Simulation summary

| crystal | symmetry | system | method | remark | magnetization M [μ_B/atom] | experimental value |
|---|---|---|---|---|---|---|
| monoclinic O8 Sc1 Ta2 V1 | P2 | (001) plane strained biaxially by +3% | WC | - | 0.17 | - |
| orthorhombic Er1 I1 Se1 | Pmmn | (001) plane strained biaxially by +1% | r2SCAN+D3(BJ) | not the ground state | 1.00 | - |
| trigonal Fe1 Mo2 O8 Tl1 | P-3m1 | - | PBE+U | - | 0.42 | - |
| rhombohedral Ce1 Rb1 Te2 | R-3m | - | r2SCAN | - | 0.25 | - |
| fcc Ni | - | (110) plane strained biaxially by +0.5% | r2SCAN | - | 0.69 | unstrained Ni (Fm-3m): saturation moment per atom 0.6 μB (bulk value) |
| tetragonal Co4 Pd3 Pt1 | I4/mmm | - | LDA | - | 1.09 | - |
| cubic Al1 Co1 Ir1 | F-43m | parallel spins | r2SCAN | - | 0.79 | - |
| C4H14Br2CoN2O6 | P21/c | - | HSE06 | - | 0.10 | - |
| C6H14Cl4CoSb2 | P21/c | - | B1WC | - | 0.11 | - |
| MnH2 | I4/mmm | at 5 GPa | MS-B86bl | not the ground state | 0.00 | - |
| cubic Al1 Cu2 Fe1 | Fm-3m | - | AM05 | not the ground state | 0.64 | - |
| Co7Pd | P-6m2 | -0.5% biaxial strain in the (10-10) plane | PBEsol | - | 1.46 | - |